Within HSEsol, a free-standing 2D crystal of Cr2O2BrCl is found to have a net magnetic moment of 1.0 μB/atom.
L12 PdNi3(111) surface (film 4.2 angstroms in thickness) was studied in WC, where its net magnetic moment equals 0.6 μB/atom.
Within GGA-PBE, Ni6CoMn (space group #123) is found to have a net magnetic moment of 1.1 μB/atom.
SnCoRu2(110) surface (space group #225) (film 6.5 angstroms in thickness) was studied in GGA-PBE, where its net magnetic moment equals 0.5 μB/atom.
Within LDA, a (110)-cut slab of AuTi (~7 Å thick) is found to have a net magnetic moment of 0.3 μB/atom.
Within GGA-PBE, CoFeB2(100) surface (space group #31) (film 6.0 angstroms in thickness) is found to have a net magnetic moment of 0.3 μB/atom.
Within GGA-PBE, Al2CoMn (space group #123) is found to have a net magnetic moment of 0.5 μB/atom.
A sheet of NiO8Cl2 (space group R-3) (2 layers) was studied in LDA+U, where its net magnetic moment equals 0.2 μB/atom.
GdRuPdSi2 (space group I-4m2) was studied in r²SCAN, where its net magnetic moment equals 1.4 μB/atom.
Within GGA-PBEsol, CuAu-I-type MnNi is found to have a net magnetic moment of 2.2 μB/atom.
Within GGA-PBEsol, the (11-20) surface of AgCrTe2 (space group P-3m1) (8.3 Å film) is found to have a net magnetic moment of 0.8 μB/atom.
Within GGA-PBEsol, a (111)-cut slab of PtFe3 (thickness ~9 Å, Os replacing the outermost Fe atoms) is found to have a net magnetic moment of 0.9 μB/atom.
MnSiSb2(11-20) surface (space group #156) (film 5.9 angstroms in thickness) was studied in vdW-DF2, where its net magnetic moment equals 0.2 μB/atom.
Within GGA-PBE, VFeO4 (space group #63) (remark: not the ground state) is found to have a net magnetic moment of 0.8 μB/atom.
CuRhF8(100) surface (space group #44) (film 6.2 angstroms in thickness) was studied in GGA-PBEsol, where its net magnetic moment equals 0.2 μB/atom.
Within LDA, a (0001) film of Ni (about 10 Å thick, with Au for the outermost Ni) is found to have a net magnetic moment of 0.3 μB/atom.
Within GGA-PBEsol, the (001) surface of MnGe (space group P213) (7.1 Å film) is found to have a net magnetic moment of 1.2 μB/atom.
SnMnCu2 (space group #40) was studied in GGA-PBE (remark: not the ground state), where its net magnetic moment equals 0.7 μB/atom. When SnMnCu2 (Heusler, Fm-3m) is measured, the saturation moment per atom is 1.03 μB (0 K).
Within GGA-PBE, a (100)-cut slab of MnLaAs (thickness ≈ 8 Å, indices referred to the ordered cell, Y substituted for the outermost La) is found to have a net magnetic moment of 0.5 μB/atom.
Within PW91, NiCoMn2(110) surface (space group #123) (film 8.1 angstroms in thickness) is found to have a net magnetic moment of 2.1 μB/atom.
A (111)-cut slab of Co (~8 Å thick) was studied in PBE+rVV10L, where its net magnetic moment equals 1.7 μB/atom.
The (100) surface of CaMnSi (space group P4/nmm) (7.9 Å film) was studied in GGA-PBE, where its net magnetic moment equals 0.7 μB/atom.
IrCo3 (space group #194) was studied in GGA-PBE, where its net magnetic moment equals 1.2 μB/atom.
Within AM05, Ni3Co2Fe(110) surface (space group #99) (film 3.5 angstroms in thickness) is found to have a net magnetic moment of 1.4 μB/atom.
Within GGA-PBEsol, CrCuSe2(11-20) surface (space group #160) (film 7.4 angstroms in thickness) is found to have a net magnetic moment of 0.8 μB/atom.
The (10-10) surface of Mn3FeTe4 (space group P-3m1) (3.5 Å film) was studied in GGA-PBEsol, where its net magnetic moment equals 1.7 μB/atom.
NiPtFe(100) surface (space group #44) (film 6.7 angstroms in thickness) was studied in GGA-PBE, where its net magnetic moment equals 1.4 μB/atom.
vacancy-ordered double perovskite MoCs2Cl6(111) surface (space group #225) (film 12.2 angstroms in thickness) was studied in GGA-PBE, where its net magnetic moment equals 0.2 μB/atom.
Within GGA-PBE, L12 Pd3Fe(111) surface (film 8.8 angstroms in thickness) is found to have a net magnetic moment of 1.1 μB/atom.
MnVB2(010) surface (space group #38) (film 6.0 angstroms in thickness) was studied in GGA-PBEsol, where its net magnetic moment equals 0.2 μB/atom.
L10 FeNi(110) surface (film 3.5 angstroms in thickness) was studied in GGA-PBEsol, where its net magnetic moment equals 1.8 μB/atom.
Within RPBE, the (100) surface of VNbO4 (space group I-4m2) (3.9 Å film) is found to have a net magnetic moment of 0.3 μB/atom.